Calculated properties

compound & space group & method & mean atomic volume [Å³ per atom] \\
\hline
InGeI3 & Cmcm & HSE06 hybrid DFT & 37 \\